First-principles data

| compound | system | method | remark | result |
|---|---|---|---|---|
| Si(110) with a monolayer of H (one on each outermost Si atom) | etch step (*Si)SiF3 + HF(g) + HF(g) → *SiH + HF(g) + SiF4(g) (HF breaking the last Si-Si back bond, with a second HF as the proton's relay; once the site has reacted with 2 HF), simulation cell of 1.25 nm² | HSE06-D3(BJ)//r2SCAN+rVV10 | not checked against measurements; may include the relief of strain in an etched pit | reaction energy (from the separated reactants to the separated products) -2.38 eV; reaction energy (from the separated reactants to the adsorbed products, before desorption) -2.83 eV; desorption energy of both gaseous products 0.45 eV |
| iPr-amd* + NH3* → HiPr-amd* + NH2* on the Cu(111) surface | HiPr-amd: N,N'-diisopropylacetamidine, iPr-amd: N,N'-diisopropylacetamidinate | RPBE//rev-vdW-DF2 | not checked against measurements | reaction energy (each species adsorbed separately) 0.16 eV |
| formation of cyclo[CCH(O)CHCHCHCH]* and H* from cyclo[CCH(O)CH2CHCHCH]* on the Ru(10-11) facet | - | rev-vdW-DF2 | not checked against measurements | reaction energy (each species adsorbed separately) -0.48 eV |
| decomposition of surface-bound PF2 to surface-bound PF and fluorine adatom on Rh(111) | - | RPBE//rev-vdW-DF2 | not checked against measurements | reaction energy (each species adsorbed separately) 0.52 eV |
| reaction Ti(CH3C(CH2)CH3)(N(CH3)2)2Cl* → Ti(N(CH3)2)2Cl* + CH3C(CH2)CH3* on Al-terminated Al3Ti(110) | - | rev-vdW-DF2 | this method puts whole depositions too far uphill | reaction energy (each species adsorbed separately) -0.38 eV |
| SiH4(ads) → SiH3(ads) + H(ads) on Mo(110) at a Si precoverage of 10.7 nm⁻² | in-plane cell area 1.12 nm² | rev-vdW-DF2 | not checked against measurements | reaction energy (each species adsorbed separately) -1.01 eV |
| the reaction Al(C2H5)2Cl* → Al(C2H5)Cl* + C2H5* on Al/Ni-terminated NiAl(110) | - | RPBE//rev-vdW-DF2 | this method puts whole depositions too far uphill | reaction energy (each species adsorbed separately) 0.05 eV |
| amorphous SiO2 with 4.1 OH/nm² | reaction O-[C3H9Si]* + Hf(MeCp)2Me(OMe) → O-Hf(MeCp)2(OMe)* + [C3H9Si]Me (Hf(MeCp)2Me(OMe) = methoxo(methyl)bis(methylcyclopentadienyl)hafnium) at a full inhibitor layer of (dimethylamino)trimethylsilane (bound by SiMe3(NMe2) + H* → SiC3H9* + C2H7N; 2.8 per nm²), less one molecule per cell,, A = 1.45 nm² per cell | rev-vdW-DF2//r2SCAN+rVV10 | not checked against measurements; one patch of a glass that a learned potential made; the separated products may be too high; the slab has a lower form | reaction energy (from the separated reactants to the separated products) -0.27 eV |
| hydroxylated (-111) surface of monoclinic HfO2, with 2.3 terminal OH, 2.3 bridging OH and 2.3 H2O per nm² | etch step *Hf + *OH + HF(g) + NH3(g) → *Hf-F + H2O(g) + NH3(g) (HF turning OH into H2O, with NH3 as the proton's relay), surface area of 1.31 nm² per cell | ωB97M-V//r2SCAN+rVV10 | not checked against measurements; the product is barely a minimum | reaction energy (from the separated reactants to the adsorbed products, before desorption) -1.96 eV |
| amorphous InGaZnO4 with 6.9 OH/nm² | reaction HfCl4 → HfCl3* + Cl* at a full inhibitor layer of aniline (bound by aniline + OH* → C6H6N* + H2O; 4.3 per nm²), A = 1.16 nm² per cell | r2SCAN+rVV10 | not checked against measurements; one patch of a glass that a learned potential made; the slab has a lower form | reaction energy (from the separated reactants to the adsorbed products) 0.12 eV |
| SiBr2N(CH3)2(ads) → SiBrN(CH3)2(ads) + Br(ads) on Si-terminated Mo3Si(110) | - | RPBE//rev-vdW-DF2 | not checked against measurements | reaction energy (each species adsorbed separately) -0.15 eV |
| amorphous Al2O3 with 7.2 OH per nm² | reaction O-H* + MoOF4 → O-MoOF3* + HF, 1.11 nm² cell | rev-vdW-DF2//r2SCAN+rVV10 | not checked against measurements; one patch of a glass that a learned potential made; other bonds change too; the slab has a lower form | reaction energy (from the separated reactants to the adsorbed products) -1.30 eV; reaction energy (from the separated reactants to the separated products) -0.93 eV; desorption energy of the gaseous product 0.37 eV |